First-principles data

GGA-PBEsol predicts that Cd4SSe2Te (space group P4mm) has a N(E) within ~0.2 eV of EF of 0.181 states/eV per atom, a Hill-averaged shear modulus GH of 21.41 GPa, a VRH Young's modulus of 56.92 GPa, a C11 of 101.7 GPa, a C12 of 54.66 GPa and a C13 of 46.91 GPa.
PET-OMat-S (machine-learned potential) predicts that Ga3N5Sc2 (space group Imm2) has a volume of 12.9 A^3/atom.